Calculated properties

At the r²SCAN+rVV10 level, NH4N5 (space group Pcca) shows an energy separation ΔE to the next valence band of 0.00 eV.
According to r²SCAN+rVV10, Rb₃TaTeSe₃ (space group R3m, #160) has an energy separation ΔE to the next valence band of 0.02 eV.
At the r²SCAN+rVV10 level, CuInI₃Br (space group P1, #1) shows an energy separation ΔE to the next valence band of 0.01 eV.
At the r2SCAN meta-GGA level, K2LiCuH4 (space group Fddd) shows an energy separation ΔE to the next valence band of 0.07 eV.
According to r2SCAN meta-GGA, cubic LaGaO₃ has an energy separation ΔE to the next valence band of 0.00 eV.
At the r²SCAN+rVV10 level, K₄RhSbCl₁₂ (space group P4/mmm, #123) shows an energy separation ΔE to the next valence band of 0.13 eV.
According to r2SCAN meta-GGA, LiCaInN2 (space group P21/c) has an energy separation ΔE to the next valence band of 0.00 eV.
According to r2SCAN meta-GGA, Sr₂BiSbO₆ (space group C2/m, #12) has an energy separation ΔE to the next valence band of 1.28 eV.
According to r²SCAN+rVV10, SrHfCl6 (space group R-3) has an energy separation ΔE to the next valence band of 0.00 eV.
According to r²SCAN+rVV10, C₈HF₇N₂ (space group P3₂, #145) has an energy separation ΔE to the next valence band of 0.00 eV.
According to r²SCAN+rVV10, HgAl₂Te₃Se (space group P1, #1) has an energy separation ΔE to the next valence band of 0.02 eV.
According to r²SCAN+rVV10, C₄H₅F₂NO₂ (space group P2₁/c, #14) has an energy separation ΔE to the next valence band of 0.00 eV.